DFT results

According to GGA-PBEsol, CoAg3 (Pmm2) (+3% uniaxial strain along [100], other dimensions held) has a density of states within about 0.2 eV of the Fermi level of 1.050 states/eV per atom, a spin polarisation near the Fermi level of -74.99 %, a largest spin moment on one atom of 1.753 μB, an energy relative to the unstrained cell of 8.741 meV/atom and a uniaxial stress, positive in tension of 5.753 GPa. At the revPBE level, LiBeAs (P4/nmm) ((110) biaxial strain, ε_∥ = +2.25%, ε_⊥ = 0) shows a calculated band gap of 1.48 eV.